First-principles data

Within r2SCAN+rVV10, yttrium indium telluride (Y5InTe4) (I4/m) is found to have an absorption of a small sphere in water (400 to 700 nm) of 21 μm²/μm³ and an absorption of a small sphere in water (700 to 1350 nm) of 10 μm²/μm³.
Within r2SCAN+rVV10, C3H2N2O3 (P21/c) is found to have a volume of 10 Å³/atom.
Within r2SCAN+U+rVV10, cesium lithium iron iodide (CsLiFe2I8) (P-3) is found to have a mean electron effective mass of 11.00 m_e.
Within r2SCAN, CaMg8Rh4 (I4/mmm) is found to have a nearest neighbours (Mg–Rh) of 2.71 Å and a nearest neighbours (Ca–Mg) of 2.99 Å.
Within r2SCAN+rVV10, La3FeBi (R3m) is found to have a formation energy of -0.4 eV/atom.
Within r2SCAN+rVV10 shifted to the HSE06 gap, cesium thulium beryllium selenide (CsTmBeSe3) (P2_1/m) (remark: 4f levels left out) is found to have an onset of direct absorption at 1 per μm of 3.23 eV, a computed onset above band gap of 0.34 eV, an onset of direct absorption at 10 per μm of 4.07 eV, a direct absorption at 589 nm of 0.00 per μm and an efficiency of an ideal solar cell 0.5 μm thick by direct absorption of 2.4 %.
strontium aluminum titanium oxide (Sr3Al2TiO9) (P-3m1) was studied in r2SCAN, where its field gradient Vzz (Al) equals 0.03 ×10²¹ V/m², its field gradient Vzz (Ti) equals -0.24 ×10²¹ V/m², its field gradient's asymmetry (Ti) equals 0.00, its quadrupole coupling size (Ti) equals 1.41 MHz and its highest NQR line (Ti) equals 0.302 MHz.
Within r2SCAN+U, strontium chromium ruthenium oxide (Sr2CrRuO6) (C2/m) is found to have a field gradient Vzz (Sr) of -1.28 ×10²¹ V/m², a field gradient's asymmetry (Sr) of 0.53, a quadrupole coupling size (Sr) of 9.42 MHz, a highest NQR line (Sr) of 1.53 MHz, a field gradient Vzz (Cr) of -0.21 ×10²¹ V/m² and a field gradient's asymmetry (Cr) of 0.74.